{"compound": "BaIr2", "space_group": "P4332, #212", "system": "neutral vacant Ir site, 24-atom supercell, Ir-rich conditions", "method": "DFT-HSE06", "remark": "doubtful: it includes the strain energy of another functional's geometry", "defect formation energy [eV]": 3.51}
{"compound": "CuIn2Bi2", "space_group": "C2/c, #15", "system": "neutral In-on-Bi antisite, 30-atom supercell, elemental reference states", "method": "DFT-r2SCAN", "defect formation energy [eV]": -0.20}
{"compound": "ZrTi2V3C6", "space_group": "P-1, #2", "system": "neutral vacant C site (next to 2 Ti, 3 V and 1 Zr), 24-atom supercell, elemental reference states", "method": "PET-OMat-S (machine-learned potential)", "defect formation energy [eV]": 0.13}
{"compound": "TaWS2Se2", "space_group": "P3m1, #156", "system": "neutral vacant Ta site, 24-atom supercell, elemental reference states", "method": "rev-vdW-DF2", "defect formation energy [eV]": 4.09}
{"compound": "Hf4O", "space_group": "R-3, #148", "system": "neutral interstitial N, 30-atom supercell, O-rich conditions", "method": "DFT-HSE06", "remark": "doubtful: it includes the strain energy of another functional's geometry", "defect formation energy [eV]": -3.96}
{"compound": "ZrTiNbN3", "space_group": "I4mm, #107", "system": "neutral vacant Nb site, 30-atom supercell, elemental reference states", "method": "DFT (LDA)", "remark": "doubtful: it includes the strain energy of another functional's geometry", "defect formation energy [eV]": 1.78}
{"compound": "Mn2FeGa", "space_group": "Fm-3m, #225", "system": "neutral vacant Mn site, 32-atom supercell, elemental reference states", "method": "mBEEF", "remark": "doubtful: it includes the strain energy of another functional's geometry", "defect formation energy [eV]": 1.09}
{"compound": "SrPbCdO2Cl2", "space_group": "Cm", "system": "neutral Cd vacancy, 28-atom cell, from the pure elements", "method": "MACE-MPA-0 (machine-learned potential)", "defect formation energy [eV]": 3.18}
{"compound": "Ag2AlAsS4", "space_group": "P1, #1", "system": "neutral vacant S site (site 2 of 4), 32-atom supercell, elemental reference states", "method": "DFT-PBEsol", "defect formation energy [eV]": 1.49}
{"compound": "ordered HfSe1.5Te0.5", "space_group": "Pm, #6", "system": "neutral interstitial O, 24-atom supercell, elemental reference states", "method": "rVV10", "defect formation energy [eV]": -2.40}
{"compound": "AgTl2AsSe4", "space_group": "P1, #1", "system": "neutral As-on-Se antisite (site 3 of 4), 32-atom supercell, elemental reference states", "method": "MACE-MPA-0 (machine-learned potential)", "defect formation energy [eV]": 0.46}
{"compound": "Ca3ZnO4", "space_group": "Cmmm, #65", "system": "neutral vacant O site (next to 5 Ca and 1 Zn), 32-atom supercell, elemental reference states", "method": "vdW-DF-C09", "remark": "doubtful: it includes the strain energy of another functional's geometry", "defect formation energy [eV]": 6.46}
{"compound": "Ga3BNAs3", "space_group": "P1, #1", "system": "neutral vacant As site (next to 4 Ga), 32-atom supercell, elemental reference states", "method": "DFT (LDA)", "remark": "doubtful: it includes the strain energy of another functional's geometry", "defect formation energy [eV]": 1.14}
{"compound": "NiAu4Cu3", "space_group": "Pmmm", "system": "neutral Cu-on-Ni antisite, 32-atom cell, from the pure elements", "method": "DFT-HSE06", "remark": "doubtful: it includes the strain energy of another functional's geometry", "defect formation energy [eV]": -0.55}
{"compound": "barium orthothiosilicate", "space_group": "Ama2, #40", "system": "neutral vacant Ba site (6-fold site), 28-atom supercell, elemental reference states", "method": "DFT-PBEsol", "defect formation energy [eV]": 6.91}
{"compound": "La4Pt", "space_group": "I4/m, #87", "system": "neutral vacant Pt site, 25-atom supercell, Pt-rich conditions", "method": "MACE-MPA-0 (machine-learned potential)", "defect formation energy [eV]": 2.60}
{"compound": "Sr2Au2Sb", "space_group": "C2/m", "system": "neutral Au interstitial, 30-atom cell, from the pure elements", "method": "DFT-HSE06", "remark": "doubtful: it includes the strain energy of another functional's geometry", "defect formation energy [eV]": 0.60}
{"compound": "ordered In0.375Ga0.625Se0.625S0.375", "space_group": "P3m1, #156", "system": "neutral vacant Se site (site 1 of 5), 64-atom supercell, elemental reference states", "method": "r2SCAN+D3(BJ)", "defect formation energy [eV]": 3.34}
{"compound": "MgCd2S3", "space_group": "Cm, #8", "system": "neutral vacant S site (site 1 of 6), 36-atom supercell, elemental reference states", "method": "DFT-r2SCAN", "defect formation energy [eV]": 4.06}
{"compound": "ordered In0.375Ga0.625Sb", "space_group": "Pmm2, #25", "system": "neutral Ga-on-In antisite (site 3 of 3), 32-atom supercell, elemental reference states", "method": "DFT-HSE06", "remark": "doubtful: it includes the strain energy of another functional's geometry", "defect formation energy [eV]": -0.12}
{"compound": "Ta5BGe3", "space_group": "P63/mcm, #193", "system": "neutral vacant Ta site (8-fold site), 36-atom supercell, elemental reference states", "method": "DFT-HSE06", "remark": "doubtful: it includes the strain energy of another functional's geometry", "defect formation energy [eV]": 0.93}
{"compound": "Y8Bi3SbTe4", "space_group": "R-3m, #166", "system": "neutral vacant Te site (site 1 of 2), 32-atom supercell, elemental reference states", "method": "DFT-r2SCAN", "defect formation energy [eV]": 4.12}
{"compound": "InAl6P4As3", "space_group": "R3m, #160", "system": "neutral vacant P site (site 1 of 4), 42-atom supercell, elemental reference states", "method": "DFT-HSE06", "remark": "doubtful: it includes the strain energy of another functional's geometry", "defect formation energy [eV]": 4.65}
{"compound": "MgLaSn", "space_group": "P63/mmc, #194", "system": "neutral vacant Mg site, 36-atom supercell, elemental reference states", "method": "DFT-r2SCAN", "defect formation energy [eV]": 0.36}